Calculated properties

- Lu6 Ni2 Sn1 (Immm, no. 71), r2SCAN structure, axes a < b < c: HSE06 + Boltzmann transport with a constant mean free path (remark: the same calculation in r2SCAN missed its lab check) n_H(295 K) from the magnitude of the mean Hall coefficient 0.587 ×10²² cm⁻³, Hall mobility at 295 K divided by the mean free path in nm 1.71 cm²/Vs
- gaseous MoCp2Br, name: bromobis(cyclopentadienyl)molybdenum: binary-encounter-Bethe (BEB) theory on Hartree-Fock orbitals with an ωB97M-V threshold (remark: not checked against measurements; its ionization threshold is unsure; Hartree-Fock's electronic state may differ from DFT's) Maxwellian electron-impact ionization rate coefficient at T_e = 2 eV 2.2e-15 m³/s, Maxwellian electron-impact ionization rate coefficient at T_e = 3 eV 1.2e-14 m³/s, Maxwellian electron-impact ionization rate coefficient at T_e = 5 eV 5.7e-14 m³/s, Maxwellian electron-impact ionization rate coefficient at T_e = 10 eV 2.5e-13 m³/s
- Si(111), with one H on each top Si atom, reaction Si-H* + GaMe3 → Si-GaMe2* + CH4 (ligand exchange on a hydrogen-ended surface), 1.15 nm² cell: transition-state theory on rev-vdW-DF2//r2SCAN+rVV10 (remark: not checked against measurements) base-10 logarithm of the forward reaction rate constant (s⁻¹) from the adsorbed complex at 300 °C 2.1, base-10 logarithm of the forward reaction rate constant (s⁻¹) from the adsorbed complex at 400 °C 3.5
- amorphous multicomponent oxide with In, Ga and Zn cations in a mole ratio of 5:1:3, O atom (bonded to 1 In, 1 Ga and 1 Zn; 3.51 Å from the defect) at an O vacancy (charge 0; the missing O was bonded to 4 In; nearest metals In at 1.8 Å, In at 2.2 Å, In at 2.3 Å, In at 2.5 Å and In at 3.7 Å): r2SCAN meta-GGA (remark: such values missed their lab check; a learned potential made the glass) ¹⁷O C_Q 5.25 MHz, electric field gradient asymmetry parameter 0.57
- gas-phase silylation reaction GeCl4 + Si2H6 → GeCl3SiH3 + SiH3Cl: r2SCAN-D4//ωB97X-D3(BJ) (remark: not checked against measurements) Δ_rH(298 K) -51.7 kJ mol⁻¹
- fluorinated monoclinic HfO2(-111), with 18.3 F per nm², C atom (bonded to 3 H and C; one of 2 alike) of intact adsorbed iPrOH, coverage 0.76 per nm²: PBEsol ΔSCF on r2SCAN+rVV10 geometries (remark: its lab check passed, but had no case like this; the surface is metastable, as it has a lower form; a bond of the surface opens) C 1s core-level binding energy (CLBE, from the surface's pre-adsorption vacuum level, aligned to one measured peak) 291.00 eV
- amorphous Si3N4 with 4.3 NH2 and 4.3 NH per nm², Ge2H6 adsorbed, 1.16 nm² cell, gas at 10 Pa: transition-state theory on optB88-vdW//r2SCAN+rVV10 (remark: not checked against measurements; one patch of a glass that a learned potential made; the slab has a lower form) log₁₀ of the equilibrium fractional surface coverage of the undissociated molecule at 250 °C, reactions excluded -7.5
- gas-phase reaction e + MoF4(OH) → MoF3(OH) + F⁺ + 2e: PBE0-D3(BJ)//ωB97X-D3(BJ) (remark: not checked against measurements) thermodynamic threshold (T = 0 K) 21.65 eV